Compound  Case  Theory  Remark  -1/-2 trap level above the In₀.₅Ga₀.₅As valence band edge [eV]
As dangling bond (backed by one As, one Ga and one In) with added Cl near the interface of Al₂O₃ on As-terminated In₀.₅Ga₀.₅As(001)  interface 2: In₀.₅Ga₀.₅As(001)/Al₂O₃, lower In₀.₅Ga₀.₅As face, As termination, 1.3 Å into In₀.₅Ga₀.₅As  r2SCAN  one site in one model; one charge is only metastable; a lower structure may be missing; the passivant doesn't stay bonded at the defect; the defect moves or rebonds away from this site; the same calculation in HSE06 missed its lab check  0.28